First-principles data

| compound | space group | functional | density of states at the Fermi energy [per eV per atom] |
|---|---|---|---|
| Pd8Sb2Te | C2/m | r²SCAN | 0.38 |
| Sc3MnGa3 | C2/m | r²SCAN | 0.48 |
| V3SiC | Pnma | r²SCAN | 0.51 |
| Sb2As | C2/m | r2SCAN+rVV10 | 0.41 |
| FeRuIr | Imm2 | r²SCAN | 0.97 |
| Sr5Sn3F | I4/mcm | r²SCAN | 0.43 |
| NiAsSe | P2_1/c | r²SCAN | 0.53 |
| Ti8Pt3Ag | P4/mmm | r²SCAN | 0.53 |
| Ti2MoRh9 | P4/mmm | r²SCAN | 0.55 |
| Mg6Rh5Ir | Immm | r²SCAN | 0.48 |
| MgAgZnAl2 | I4mm | r²SCAN | 0.39 |
| perovskite EuNiO3 | Pnma | r2SCAN+U | 0.18 |
| CsMgCo2Br8 | P-1 | r2SCAN+U+rVV10 | 0.73 |
| Hf8C4N | R-3m | r²SCAN | 0.41 |
| MnNi4Sb | C2/m | r²SCAN | 0.50 |
| Ce3W2N6 | I4/mmm | r²SCAN | 0.45 |
| NiGaSn | F-43m | r²SCAN | 0.31 |
| YPt4Zn | F-43m | r²SCAN | 0.33 |
| Ba6Au5Bi | Immm | r²SCAN | 0.73 |
| AlB2-type LuB2 | P6/mmm | r²SCAN | 0.26 |
| W10Si3B3 | Fmm2 | r²SCAN | 0.51 |
| ZrP5 | P2_1/m | r²SCAN | 0.24 |
| CaAuZn2Al | Imm2 | r²SCAN | 0.45 |
| Sr2Rh12P7 | P-3 | r²SCAN | 0.62 |
| Ag2CuBr6 | P21/c | r2SCAN+U+rVV10 | 0.063 |
| Sr3Ir4Sn13 | Pm-3n | r²SCAN | 0.50 |
| SrPd6Ge4 | P-6m2 | r²SCAN | 0.33 |
| Ag2CrCl6 | P-1 | r2SCAN+U+rVV10 | 0.28 |
| Ag6GaAl | P4/mmm | r²SCAN | 0.29 |
| Zr6Os7Al16 | Fm-3m | r²SCAN | 0.55 |
| Ca2MgAu2Ga3 | Cm | r²SCAN | 0.41 |
| Ba3Rh6PtB2 | R-3m | r²SCAN | 0.47 |